[PBEsol+D3(BJ)] Cs3Rb2CuSbAs (R3m) (remark: doubtful: it includes the strain energy of another functional's geometry): energy of formation = -0.35 eV/atom
[HSE06] BiLiO₆Sc₂ (R3), -2.25% biaxial (0001) strain at constant perpendicular cell length (remark: doubtful): hole mass (harmonic mean over directions) = 1.704 m_e
[r2SCAN] Br₄Cl₂Cs₂Os (I4/mmm): largest spin moment on one atom = 1.581 μB
[PET-OMat-S (machine-learned potential)] Ag2Au5 (R-3m) (remark: without LO-TO splitting): top optical phonon = 151 cm-1
[r2SCAN] Sc6YGaN8 (C2): energy of formation = -1.87 eV/atom
[optB88-vdW] La₂O₄RbTl (P6̄m2) (remark: without LO-TO splitting): top optical phonon = 425 cm-1
[r2SCAN] Ge₃Ni₂PdPtSi (Pm): shortest distance from Ge to its first shell of neighbours = 2.323 Å, longest distance from Ge to its first shell of neighbours = 2.771 Å
[r2SCAN] alpha-GeTe (R3m), +4.5% shear strain between [1-100] and [11-20]: energy relative to the unstrained cell = 6.501 meV/atom, shear stress = 1.656 GPa